crystal	space group	case	functional	remark	result
1T-Nb2CS2	P-3m1, no. 164	-	optB88-vdW	-	DOS within ~0.2 eV of EF 0.271 states/eV per atom
Al2Cu intermetallic	P2/m, no. 10	(001) face, film 13.2 angstroms in thickness	DFT-PBEsol	-	DOS within ~0.2 eV of EF 0.358 states/eV per atom
B2 LuAu	Pm-3m	(110) surface, 15.0 Å film	WC	-	DOS within ~0.2 eV of EF 0.621 states/eV per atom
B33 NiTi	Cmcm, no. 63	-	DFT-PBE	-	DOS within ~0.2 eV of EF 0.675 states/eV per atom
CoFe intermetallic	-	(010) thin film, roughly 10 Å in thickness, a {110} face of the cubic parent, outermost iron substituted with tungsten	DFT-PBE	-	DOS within ~0.2 eV of EF 1.202 states/eV per atom; DOS spin polarization near EF -47.58 %; maximum site-projected spin moment 2.711 μB
HfTa2Ge2Si4(001) slab	C222, no. 21	film 20.1 angstroms in thickness	DFT-PBEsol	-	DOS within ~0.2 eV of EF 0.429 states/eV per atom
RuCuAl4 intermetallic	I422, no. 97	(100) face, film 11.9 angstroms in thickness	DFT (LDA)	-	DOS within ~0.2 eV of EF 0.469 states/eV per atom
ordered Sn0.25Si0.25Ge0.5	R3m, no. 160	-	PBE+D3	-	DOS within ~0.2 eV of EF 0.046 states/eV per atom
MoRh intermetallic	P-6m2, no. 187	(11-20) face, film 4.1 angstroms in thickness	DFT-PBEsol	-	DOS within ~0.2 eV of EF 1.507 states/eV per atom
MnP-type NiSi	Pnma	(100) surface, 10.4 Å film	DFT-PBEsol	-	DOS within ~0.2 eV of EF 0.403 states/eV per atom
MoReS2Te2(110) slab	Imm2, no. 44	film 5.0 angstroms in thickness	RPBE	-	DOS within ~0.2 eV of EF 0.507 states/eV per atom
HfZrCN(110) slab	P4/mmm, no. 123	film 4.6 angstroms in thickness	DFT-PBEsol	doubtful: the k-mesh, or the interpolation on it, may be too coarse	DOS within ~0.2 eV of EF 0.298 states/eV per atom